Computed values

LAK on r²SCAN geometries predicts that an O atom (bonded to 2 In, 1 Ga and 1 Zn; 3.73 Å from the defect) at interstitial H (charge +1; as a hydroxyl; nearest metals Ga at 2.3 Å, Zn at 2.5 Å, Zn at 2.6 Å, Ga at 2.6 Å and Zn at 2.8 Å) in amorphous InGaZnO4 cooled from the melt at 270 K/ps (remark: such values missed their lab check; a learned potential made the glass; includes a lasting rearrangement of the glass) has a C_Q (e²qQ/h) of ¹⁷O of 2.82 MHz.